[r²SCAN with HSE06 band edges] polar orthorhombic zirconium(IV) oxide, Asᵢ (remark: a lower state may be missing): zero-phonon line energy E_ZPL for capture of an electron by the defect with charge +2 = 2.87 eV, dFC (electron capture, initial charge state +2) = 1.12 eV, free-to-bound emission linewidth at 300 K (electron capture in charge state +2) = 0.67 eV
[DFT-HSE06] molybdenite (moly disulfide) (P6₃/mmc), Sn_Mo: zero-phonon line for hole capture in charge state -2 = 0.95 eV, relaxation energy for hole capture in charge state -2 = 0.05 eV, peak emission energy Eem for hole capture at charge -2 (if radiative) = 0.90 eV, full width at half maximum of the emission band at 300 K for hole capture at charge -2 = 0.12 eV
[DFT-HSE06] cuprite red copper oxide, W_Cu: zero-phonon line for hole capture in charge state 0 = 1.02 eV, relaxation energy for hole capture in charge state 0 = 0.25 eV, mean phonon energy ħω for hole capture at q = 0 = 25 meV, classical barrier ΔEb for non-radiative hole capture in the 0 charge state = 0.62 eV, peak emission energy Eem for hole capture at charge 0 (if radiative) = 0.78 eV, full width at half maximum of the emission band at 300 K for hole capture at charge 0 = 0.28 eV
[DD-RSH-CAM] zinc-blende cadmium monosulfide (F-43m), Taᵢ (remark: a lower state may be missing; this method missed its lab check on levels): zero-phonon line for hole capture in charge state +3 = 1.34 eV, relaxation energy for hole capture in charge state +3 = 0.70 eV, mean phonon energy ħω for hole capture at q = +3 = 38 meV, lower bound on the HR factor for hole capture at charge +3 = 18.4, classical barrier ΔEb for non-radiative hole capture in the +3 charge state = 0.15 eV, peak emission energy Eem for hole capture at charge +3 (if radiative) = 0.64 eV
[r²SCAN with HSE06 band edges] zinc-blende Ge₀.₅Si₀.₅, Sr_Ge (remark: not converged with the cell's size): zero-phonon line energy E_ZPL for capture of an electron by the defect with charge 0 = 0.63 eV, dFC (electron capture, initial charge state 0) = 0.13 eV, average vibrational quantum for electron capture by a centre of charge 0 = 26 meV, lower bound to the Huang-Rhys S factor for electron capture at a centre in charge state 0 = 4.9, classical activation energy for non-radiative electron capture by a centre of charge 0 = 0.51 eV, free-to-bound emission linewidth at 300 K (electron capture in charge state 0) = 0.20 eV
[DD-RSH-CAM] cubic Y2O3 (Ia-3), Ta on Y's site, on the 24d site with 6 O neighbours at a mean 2.28 Å (remark: a charge may not be stable): zero-phonon line for hole capture in charge state +1 = 5.64 eV, relaxation energy for hole capture in charge state +1 = 1.25 eV, mean phonon energy ħω for hole capture at q = +1 = 75 meV, lower bound on the HR factor for hole capture at charge +1 = 16.8, classical barrier ΔEb for non-radiative hole capture in the +1 charge state = 3.84 eV, peak emission energy Eem for hole capture at charge +1 (if radiative) = 4.39 eV
[DD-RSH-CAM] tetragonal PbTiO3 (P4mm), H on O's site, on the 1b site with 1 Ti neighbours at a mean 1.76 Å (remark: this method missed its lab check on levels): zero-phonon line for hole capture in charge state 0 = 2.33 eV, relaxation energy for hole capture in charge state 0 = 1.08 eV, mean phonon energy ħω for hole capture at q = 0 = 97 meV, lower bound on the HR factor for hole capture at charge 0 = 11.0, classical barrier ΔEb for non-radiative hole capture in the 0 charge state = 0.37 eV, peak emission energy Eem for hole capture at charge 0 (if radiative) = 1.25 eV
[DD-RSH-CAM] rhombohedral lithium metaniobate (R3c), Zr_Li: zero-phonon line for hole capture in charge state +2 = 5.00 eV, relaxation energy for hole capture in charge state +2 = 0.80 eV, mean phonon energy ħω for hole capture at q = +2 = 96 meV, lower bound on the HR factor for hole capture at charge +2 = 8.3, classical barrier ΔEb for non-radiative hole capture in the +2 charge state = 5.50 eV, peak emission energy Eem for hole capture at charge +2 (if radiative) = 4.20 eV
[DD-RSH-CAM] cubic zinc telluride (ZnTe) (F-43m), Ge_Te: zero-phonon line energy E_ZPL for capture of an electron by the defect with charge -1 = 1.32 eV, dFC (electron capture, initial charge state -1) = 0.35 eV, average vibrational quantum for electron capture by a centre of charge -1 = 23 meV, lower bound to the Huang-Rhys S factor for electron capture at a centre in charge state -1 = 15.5, classical activation energy for non-radiative electron capture by a centre of charge -1 = 0.67 eV, peak emission energy Eem for electron capture at charge -1 (if radiative) = 0.97 eV
[DFT-HSE06] orthorhombic silicon carbodiimide nitride (Si₂CN₄) (Aea2), P_C (remark: this method missed its lab check on levels): zero-phonon line energy E_ZPL for capture of an electron by the defect with charge 0 = 3.58 eV, dFC (electron capture, initial charge state 0) = 0.87 eV, average vibrational quantum for electron capture by a centre of charge 0 = 96 meV, lower bound to the Huang-Rhys S factor for electron capture at a centre in charge state 0 = 9.0, classical activation energy for non-radiative electron capture by a centre of charge 0 = 2.11 eV, peak emission energy Eem for electron capture at charge 0 (if radiative) = 2.71 eV
[DD-RSH-CAM] tetragonal ordered Ge₀.₂₅Si₀.₇₅ (P-4m2), Au_Ge, an ordered alloy (remark: this method missed its lab check on levels): zero-phonon line for hole capture in charge state -1 = 0.56 eV, relaxation energy for hole capture in charge state -1 = 0.12 eV, mean phonon energy ħω for hole capture at q = -1 = 30 meV, lower bound on the HR factor for hole capture at charge -1 = 4.0, classical barrier ΔEb for non-radiative hole capture in the -1 charge state = 0.41 eV, peak emission energy Eem for hole capture at charge -1 (if radiative) = 0.44 eV
[r²SCAN with HSE06 band edges] CuAu-I Ga₀.₅Al₀.₅As, Clᵢ, an ordered alloy (remark: a lower state may be missing): zero-phonon line energy E_ZPL for capture of an electron by the defect with charge 0 = 1.16 eV, dFC (electron capture, initial charge state 0) = 1.19 eV, average vibrational quantum for electron capture by a centre of charge 0 = 15 meV, lower bound to the Huang-Rhys S factor for electron capture at a centre in charge state 0 = 77.6, classical activation energy for non-radiative electron capture by a centre of charge 0 = 0.00 eV
[r²SCAN with HSE06 band edges] diamond-cubic germanium, I_Ge (remark: an unsure finite-size correction; a charge may not be stable; this method missed its lab check on levels): zero-phonon line energy E_ZPL for capture of an electron by the defect with charge +2 = 0.52 eV, dFC (electron capture, initial charge state +2) = 0.03 eV, free-to-bound emission linewidth at 300 K (electron capture in charge state +2) = 0.09 eV
[r²SCAN with HSE06 band edges + a polaron self-interaction correction] c-boron monophosphide, Ti_B (remark: this method missed its lab check on levels): zero-phonon line for hole capture in charge state 0 = 1.28 eV, relaxation energy for hole capture in charge state 0 = 0.22 eV, mean phonon energy ħω for hole capture at q = 0 = 41 meV, lower bound on the HR factor for hole capture at charge 0 = 5.4, classical barrier ΔEb for non-radiative hole capture in the 0 charge state = 1.27 eV, full width at half maximum of the emission band at 300 K for hole capture at charge 0 = 0.28 eV
[r²SCAN+rVV10 with HSE06 band edges] zinc-blende aluminium antimonide, Wᵢ (remark: a lower state may be missing): zero-phonon line energy E_ZPL for capture of an electron by the defect with charge +1 = 1.12 eV, dFC (electron capture, initial charge state +1) = 0.13 eV, average vibrational quantum for electron capture by a centre of charge +1 = 27 meV, lower bound to the Huang-Rhys S factor for electron capture at a centre in charge state +1 = 4.9, classical activation energy for non-radiative electron capture by a centre of charge +1 = 1.80 eV, free-to-bound emission linewidth at 300 K (electron capture in charge state +1) = 0.21 eV
[r²SCAN with HSE06 band edges] monoclinic hafnium(IV) oxide, Alᵢ (remark: a lower state may be missing): zero-phonon line for hole capture in charge state +1 = 4.21 eV, relaxation energy for hole capture in charge state +1 = 1.54 eV, mean phonon energy ħω for hole capture at q = +1 = 56 meV, classical barrier ΔEb for non-radiative hole capture in the +1 charge state = 1.16 eV, full width at half maximum of the emission band at 300 K for hole capture at charge +1 = 0.78 eV